First-principles data

With rVV10, we obtain for trigonal Pt₃S₂Se₄ in P3m1, trigonal (lattice parameters set to Sn₃S₂Se₄ values) a mean distance to the nearest neighbour of 2.555 Å and a mean distance from the Pt site to its 6 nearest neighbours of 2.561 Å.
Calculations on hexagonal Sn₂ZnN in P6₃/mmc, hexagonal (lattice parameters set to Ti₂ZnN values) with DFT-r2SCAN yield a mean distance to the nearest neighbour of 2.325 Å and a mean distance from the Sn site to its 3 nearest neighbours of 2.240 Å.
Calculations on Cd4SSe3 in R3m (+2% biaxial strain in the (0001) plane, other dimensions held) with DFT-HSE06 yield a mean distance to the nearest neighbour of 2.650 Å, a shortest distance from Se to its first shell of neighbours of 2.683 Å and a longest distance from Se to its first shell of neighbours of 2.686 Å.
With rVV10, we obtain for triclinic Ti₃PtS₄Se₂Te₂ in P1, triclinic (lattice parameters set to Sn₃PtS₄Se₂Te₂ values) a mean distance to the nearest neighbour of 2.463 Å.
Calculations on orthorhombic PtB (platinum monoboride) in Pnma, orthorhombic (lattice parameters set to NiB values) with DFT-PBEsol yield a mean distance to the nearest neighbour of 1.895 Å and a mean distance from the Pt site to its 7 nearest neighbours of 2.151 Å.
Calculations on orthorhombic WAu₃ in Pmmm, orthorhombic (lattice parameters set to WPt₃ values) with DFT-r2SCAN yield a mean distance to the nearest neighbour of 2.721 Å and a mean distance from the Au site to its 12 nearest neighbours of 2.787 Å.
With DFT-r2SCAN, we obtain for rhombohedral BaGa in R3̄m, rhombohedral (uniaxial [112̄0] strain of +3%, laterally clamped) a mean distance to the nearest neighbour of 3.027 Å, a shortest distance from Ba to its first shell of neighbours of 3.488 Å and a longest distance from Ba to its first shell of neighbours of 3.537 Å.
With DFT-r2SCAN, we obtain for trigonal Ni₂AgCuIn₂ in P3m1, trigonal (-3% (112̄0) biaxial strain, out-of-plane dimension fixed) a mean distance to the nearest neighbour of 2.554 Å, a shortest distance from Cu to its first shell of neighbours of 2.523 Å and a longest distance from Cu to its first shell of neighbours of 3.157 Å.
Calculations on tetragonal RhCo₃Zn₄ in P4/mmm, tetragonal (lattice parameters set to RhPt₃Zn₄ values) with DFT-PBEsol yield a mean distance to the nearest neighbour of 2.598 Å and a mean distance from the Co site to its 8 nearest neighbours of 2.602 Å.
With DFT-r2SCAN, we obtain for tetragonal V₄GaGe in P4/mmm, tetragonal (+2% (001) biaxial strain, out-of-plane dimension fixed) a mean distance to the nearest neighbour of 2.618 Å, a shortest distance from V to its first shell of neighbours of 2.591 Å and a longest distance from V to its first shell of neighbours of 3.216 Å.
Calculations on RbInF2Cl2 in P4/mmm (on the lattice of CsInF2Cl2) with DFT-HSE06 yield a mean distance to the nearest neighbour of 2.475 Å and a mean distance from the Rb site to its 8 nearest neighbours of 3.497 Å.
Calculations on monoclinic Al₂NP in Cm, monoclinic (uniaxial [100] strain of -3%, laterally clamped) with DFT-r2SCAN yield a mean distance to the nearest neighbour of 2.000 Å, a shortest distance from P to its first shell of neighbours of 2.278 Å and a longest distance from P to its first shell of neighbours of 2.338 Å.
Calculations on hexagonal ZrAgAl in P6̄m2, hexagonal (uniaxial [0001] strain of +1.5%, laterally clamped) with DFT-r2SCAN yield a mean distance to the nearest neighbour of 2.753 Å, a shortest distance from Ag to its first shell of neighbours of 2.599 Å and a longest distance from Ag to its first shell of neighbours of 2.599 Å.
With DFT-PBEsol, we obtain for monoclinic PbCd₃Se₂S₂ in C2, monoclinic (+1.5% shear, axes [001] and [010]) a mean distance to the nearest neighbour of 2.589 Å, a shortest distance from Cd to its first shell of neighbours of 2.508 Å and a longest distance from Cd to its first shell of neighbours of 2.681 Å.
Calculations on orthorhombic FeAs₂O in Pmc2₁, orthorhombic (uniaxial [100] strain of -3.6%, laterally clamped) with r2SCAN+D3(BJ) yield a mean distance to the nearest neighbour of 2.009 Å, a shortest distance from O to its first shell of neighbours of 1.865 Å and a longest distance from O to its first shell of neighbours of 1.902 Å.
With DFT-r2SCAN, we obtain for hexagonal ScZr₂Al₆ in P6/mmm, hexagonal (lattice parameters set to ScZr₂Ga₆ values) a mean distance to the nearest neighbour of 2.573 Å and a mean distance from the Al site to its 3 nearest neighbours of 2.367 Å.